Calculated properties

compound; space group; case; measured; method; calculated electronic band gap [eV]
ORuS; Pmn21, no. 31; +1.6% biaxial strain parallel to (001); -; PBE; 1.22
Sb2SnTe4; -; freestanding sheet, -1% equibiaxial in-plane strain; -; HSE06@PBE; 0.78
C4HfSi2Ti; P3m1, no. 156; +3% biaxial strain parallel to (0001); -; LDA; 1.04
NbO10Ta3; Pm, no. 6; +4.5% [100]/[001] shear strain; -; HSE06@PBE; 3.99
AlLi2NiO4; C2/m, no. 12; -0.75% biaxial strain parallel to (001); -; PBE; 0.00
Al6MoO12; R-3, no. 148; +3.38% [11-20]/[1-100] shear strain; -; HSE06; 3.65
berlinite AlPO4; P3121; -; AlPO4 (phase not stated): optical gap = 8.1 eV; PBE; 5.61
MgO3Si; R3c, no. 161; -; MgO3Si (enstatite, Pbca): band gap = 8.8 eV (300 K, normal-incidence specular reflectance); PBEsol; 5.02